First-principles data

Crystal & Space group & Theory & Result \\
\hline
Rb4IO6 & R-3c & r2SCAN & magnetisation 0.052 T; spin polarisation at Fermi level -100 % \\
K4PaO5 & P-1 & r2SCAN & magnetisation 0.063 T \\
K4LiPa3S8 & R-3m & r2SCAN+rVV10 & magnetisation 0.11 T; spin polarisation at Fermi level 100 % \\
CrTeI & P3m1, #156 & r2SCAN+rVV10 & magnetisation 0.39 T \\
Rb2KAmCl6 & R-3m & r2SCAN+rVV10 & magnetisation 0.19 T \\
EuCu(CO3)2 & C2/c & r2SCAN & magnetisation 0.62 T; spin polarisation at Fermi level 100 % \\
V4OF11 & P-1, #2 & r2SCAN+U & magnetisation 0.41 T \\
Cs3Ac2NpTe6 & C2/m & r2SCAN+rVV10 & magnetisation 0.088 T \\
Tl2Sc2USe6 & C2/m, #12 & r2SCAN+rVV10 & magnetisation 0.074 T \\
Y3RhGe2 & Pnma, #62 & r2SCAN & magnetisation 0.031 T; spin polarisation at Fermi level 47 % \\
ZrNi9Al2 & P4/mmm & r2SCAN & magnetisation 0.13 T; spin polarisation at Fermi level -72 % \\
Ba5MgAu2 & I4/mcm & r2SCAN & magnetisation 0.002 T; spin polarisation at Fermi level 26 % \\
Cs3CoO4 & Pnma, #62 & r2SCAN+U & magnetisation 0.26 T \\
KV(CO3)(PO4) & P21, #4 & r2SCAN+U & magnetisation 0.081 T \\
C28H34CoN4O12 & P-1, #2 & r2SCAN+rVV10 & magnetisation 0.049 T \\
CuPt2RhO6 & Cmmm & r2SCAN+U & magnetisation 0.17 T; spin polarisation at Fermi level -87 % \\
Ba4Zn3Si & Pmm2, #25 & r2SCAN & magnetisation 0.037 T; spin polarisation at Fermi level 5 % \\
Sc2MnGa3 & P63/mmc, #194 & r2SCAN & magnetisation 0.24 T; spin polarisation at Fermi level -28 % \\
YSc3Ga2 & Pmc21, #26 & r2SCAN & magnetisation 0.19 T; spin polarisation at Fermi level 73 % \\
Ca5Sn4 & Pnma, #62 & r2SCAN & magnetisation 0.010 T; spin polarisation at Fermi level -9 % \\
RbAg2MoBr8 & P-1, #2 & r2SCAN+U+rVV10 & magnetisation 0.076 T; spin polarisation at Fermi level 38 % \\
Na2FeSnS4 & I-4, #82 & r2SCAN+rVV10 & magnetisation 0.24 T \\
Hf2Fe3Ge & P63/mmc & r2SCAN & magnetisation 0.61 T; spin polarisation at Fermi level 25 % \\
NiRh2IrAl4 & R-3m, #166 & r2SCAN & magnetisation 0.13 T; spin polarisation at Fermi level 17 % \\
Ti2Nb3Zn2 & C2/m, #12 & r2SCAN & magnetisation 0.20 T; spin polarisation at Fermi level -5 % \\
Ca2Mg & Cmcm, #63 & r2SCAN & magnetisation 0.017 T; spin polarisation at Fermi level 14 % \\
NaSr3UO6 & R-3c, #167 & r2SCAN+U & magnetisation 0.066 T \\
Fe7Co4Ga & P-1 & r2SCAN & magnetisation 2.20 T; spin polarisation at Fermi level -32 % \\
Sc3HfIn4 & Pmma, #51 & r2SCAN & magnetisation 0.17 T; spin polarisation at Fermi level 43 % \\
Ba6PdIn & C2/m, #12 & r2SCAN+rVV10 & magnetisation 0.036 T; spin polarisation at Fermi level -18 % \\
Pd14PtIn & Amm2, #38 & r2SCAN & magnetisation 0.20 T; spin polarisation at Fermi level -58 % \\
Co2VIn & P4/mmm, #123 & r2SCAN & magnetisation 0.064 T; spin polarisation at Fermi level 61 % \\